We ran r²SCAN+rVV10 with HSE06 band edges on the Ti3C2Cl2/PdS2 monolayer contact (remark: this method failed a lab check: a barrier's change between two contacts, against spectra) and found that its electron barrier height is 0.624 eV and its hole barrier height is 1.61 eV.
We ran r²SCAN+rVV10 with HSE06 band edges on SrCuAs (10-10) grown on monoclinic Ga2O3 (100) and found that its valence band offset (SrCuAs relative to Ga2O3) is 4.08 eV and its conduction band offset (SrCuAs relative to Ga2O3) is 0.435 eV.
When P63/mmc Ti2AlN(0001) on I4/mcm Zr2Si(211), fit 2 is calculated with r²SCAN+rVV10, the W_sep is 4.03 J m⁻², the shortest nearest-neighbor distance across the interface is 2.54 Å and the contact potential difference Φ(Ti2AlN) − Φ(Zr2Si) is 0.839 eV.
When a RhSi/BeTe (110) Schottky contact is calculated with r²SCAN with HSE06 band edges (remark: this method failed a lab check: a barrier's change between two contacts on one III–V crystal; this method failed a lab check: a barrier's change between two nitrides or other such compounds on Si or Ge), the electron barrier height is 1.85 eV and the hole barrier height is 0.555 eV.
When MgO2H2 (0001) grown on rhombohedral Al2O3 (0001) is calculated with r²SCAN+rVV10 with HSE06 band edges, the valence band offset (MgO2H2 relative to Al2O3) is -1.83 eV and the conduction band offset (MgO2H2 relative to Al2O3) is -3.48 eV.
We ran r²SCAN+rVV10 with HSE06 band edges on F-43m ZnSe(110) on F-43m ZnS(110) and found that its valence band offset (ZnSe relative to ZnS) is 0.701 eV and its conduction band offset (ZnSe relative to ZnS) is -0.361 eV.
When CuBr (100) deposited on ZnGa2O4 (100), coincidence cell 2 is calculated with r²SCAN+rVV10, the W_sep is 1.17 J m⁻², the shortest nearest-neighbor distance across the interface is 1.92 Å and the interface dipole (ID) is 0.101 eV.
When P42/mnm MgH2(110) on Pm-3m BaSnO3(110), fit 2 is calculated with r²SCAN+rVV10 with HSE06 band edges, the valence band offset (MgH2 relative to BaSnO3) is 0.429 eV and the conduction band offset (MgH2 relative to BaSnO3) is 2.72 eV.